Computed values

| Formula | Space group | Case | Theory | Result |
|---|---|---|---|---|
| intermetallic Ru2NiAl3 | P4/mmm | - | DFT (PBEsol) | near-Fermi-level density of states (DOS, window half-width ≈ 0.2 eV) 0.567 states/eV per atom |
| TiHfIn | P4/nmm | - | DFT (PBEsol) | near-Fermi-level density of states (DOS, window half-width ≈ 0.2 eV) 0.987 states/eV per atom |
| vanadium carbide V2C | P-3m1 | - | AM05 | near-Fermi-level density of states (DOS, window half-width ≈ 0.2 eV) 0.503 states/eV per atom |
| zirconium nickel silicide ZrNiSi3 | Cmmm | - | HSE06 hybrid DFT | near-Fermi-level density of states (DOS, window half-width ≈ 0.2 eV) 0.165 states/eV per atom |
| intermetallic Ag7Ga2 | P-3m1 | +2% strain along the [0001] axis, no transverse cell relaxation | TPSS | near-Fermi-level density of states (DOS, window half-width ≈ 0.2 eV) 0.273 states/eV per atom |
| intermetallic AgNi6Au | P4/mmm | - | r2SCAN meta-GGA | near-Fermi-level density of states (DOS, window half-width ≈ 0.2 eV) 1.121 states/eV per atom; electron spin polarization in an energy window around EF -72.62 %; maximum atom-resolved spin moment 0.670 μ_B |
| alpha-ThSi2-type LaSi2 | - | - | r²SCAN+D3(BJ) | near-Fermi-level density of states (DOS, window half-width ≈ 0.2 eV) 0.441 states/eV per atom |
| intermetallic Fe2MnPd | Fm-3m | - | MS-PBEl | near-Fermi-level density of states (DOS, window half-width ≈ 0.2 eV) 0.911 states/eV per atom; avg. Fermi velocity vF 2.953 10⁵ m/s; electron spin polarization in an energy window around EF -70.44 %; maximum atom-resolved spin moment 3.202 μ_B |
| Au4CuBi4 | I-42m | - | HSE06 hybrid DFT | near-Fermi-level density of states (DOS, window half-width ≈ 0.2 eV) 0.405 states/eV per atom |
| barium cobalt gold nitride Ba2CoAuN | P4/mmm | +1% (001) biaxial strain, out-of-plane dimension fixed | r2SCAN meta-GGA | near-Fermi-level density of states (DOS, window half-width ≈ 0.2 eV) 0.458 states/eV per atom; mean biaxial stress (tension positive) 1.363 GPa |
| MnFe5Al4 | P4/mmm | - | WC | near-Fermi-level density of states (DOS, window half-width ≈ 0.2 eV) 1.110 states/eV per atom; electron spin polarization in an energy window around EF -14.97 %; maximum atom-resolved spin moment 1.724 μ_B |
| ZrTa7 | P4/mmm | - | GAM | near-Fermi-level density of states (DOS, window half-width ≈ 0.2 eV) 1.466 states/eV per atom |
| intermetallic Hf4TiAl3 | Fmmm | +4.5% biaxial strain parallel to (001) | TM | near-Fermi-level density of states (DOS, window half-width ≈ 0.2 eV) 1.005 states/eV per atom |
| intermetallic MnRu4CuGa2 | P4/mmm | - | SCAN | near-Fermi-level density of states (DOS, window half-width ≈ 0.2 eV) 0.803 states/eV per atom; electron spin polarization in an energy window around EF 11.76 %; maximum atom-resolved spin moment 2.938 μ_B |
| vanadium oxide V2O | P-3m1 | - | WC | near-Fermi-level density of states (DOS, window half-width ≈ 0.2 eV) 0.709 states/eV per atom; avg. Fermi velocity vF 2.444 10⁵ m/s |
| titanium sulfide TiS | P-6m2 | - | GW (G0W0 from PBE) | near-Fermi-level density of states (DOS, window half-width ≈ 0.2 eV) 0.136 states/eV per atom |
| Sc2ZrIn | P4/mmm | - | HSE12s | near-Fermi-level density of states (DOS, window half-width ≈ 0.2 eV) 0.737 states/eV per atom; avg. Fermi velocity vF 3.934 10⁵ m/s; GH 45.93 GPa; isotropic Young's modulus in the Voigt–Reuss–Hill (VRH) scheme 114.7 GPa; elastic constant C11 140.5 GPa; elastic constant C12 24.53 GPa |
| ZrRuCoGe | F-43m | - | SCAN | near-Fermi-level density of states (DOS, window half-width ≈ 0.2 eV) 0.320 states/eV per atom; avg. Fermi velocity vF 3.976 10⁵ m/s; electron spin polarization in an energy window around EF 98.62 %; maximum atom-resolved spin moment 1.212 μ_B |
| HfTi3Si2Ge2 | Pm | uniaxial strain ε = +1.5% along [001] | DFT (PBEsol) | near-Fermi-level density of states (DOS, window half-width ≈ 0.2 eV) 0.316 states/eV per atom; strain energy 1.657 meV/atom; uniaxial stress (tension positive) 2.266 GPa |
| intermetallic W2CoPtNi2 | P4mm | - | v2-sregTM | near-Fermi-level density of states (DOS, window half-width ≈ 0.2 eV) 0.971 states/eV per atom; electron spin polarization in an energy window around EF -22.81 %; maximum atom-resolved spin moment 1.149 μ_B |
| Ir2CuAl4 | R-3m | - | LAK | near-Fermi-level density of states (DOS, window half-width ≈ 0.2 eV) 0.230 states/eV per atom |
| W3CAs | Cmcm | - | r²SCAN+SOC | near-Fermi-level density of states (DOS, window half-width ≈ 0.2 eV) 0.603 states/eV per atom |
| intermetallic Li3In2 | R-3m | +1% (0001) biaxial strain, out-of-plane dimension fixed | LAK | near-Fermi-level density of states (DOS, window half-width ≈ 0.2 eV) 0.196 states/eV per atom |
| intermetallic IrCoZn6 | Pmm2 | - | DFT-LDA | near-Fermi-level density of states (DOS, window half-width ≈ 0.2 eV) 0.451 states/eV per atom |